DFT results

According to r²SCAN+rVV10, the etch step (*O)Si(CH3)3 + HF(g) + NH3(g) → *OH + NH3(g) + SiF(CH3)3(g) (HF breaking the last Si-O back bond, with NH3 as the proton's relay) on hydroxylated (101) face of α-cristobalite (SiO2) bearing 4.9 Q³ silanols per nm² (1.63 nm² surface cell) has a slab HOMO energy vs. vacuum before the reaction step of -7.30 eV and a vacuum-aligned LUMO level of the starting slab of -1.37 eV.
According to r²SCAN+rVV10, Cl adsorbed on clean Si(100)-p(2×2) with tilted dimers, 10.2 atoms/nm² (1.18 nm² surface cell) (remark: a rebuilt layer, which a real surface needn't reach; this method missed its lab check on level shifts) has a highest occupied state of the slab relative to the vacuum level of -6.36 eV and an E_CBM − E_vac of the slab of -4.75 eV.
According to r²SCAN+rVV10, the etch step (*N)2(*NH)Si(OH) + H2O(g) → (*N)(*NH)Si(OH)2 + *NH (H2O breaking the Si-N back bond (to *N)) on β-Si3N4(0001) with OH and NH coverages of 6.0 and 6.0 nm⁻² (1.50 nm² surface cell) (remark: one edge is a state of the slab's back; the surface is metastable, as it has a lower form) has a slab HOMO energy vs. vacuum before the reaction step of -6.62 eV and a vacuum-aligned LUMO level of the starting slab of -1.99 eV.